Crystal; System; Theory; Remark; Last normal stress before it first gives way [GPa]
Zr substituting for Al at the Σ9 (221)[1-10] symmetric tilt grain boundary in CsCl-type NiAl; Zr boundary coverage Γ = 1/(0.25 nm²), extension normal to the boundary at 0 K with the in-plane lattice clamped, bicrystal with 56 sites, least width 4.0 Å and 14 Å between adjacent boundaries; DFT (r2SCAN); "not checked against measurements; a lower structure of the boundary may exist"; 19.5